First-principles data

Task: estimate the r2SCAN result for zinc-blende gallium(III) nitride (temperature: 400).
Answer: lattice thermal conductivity along the c axis at 400 K (BTE, r2SCAN) 162.37 W m⁻¹ K⁻¹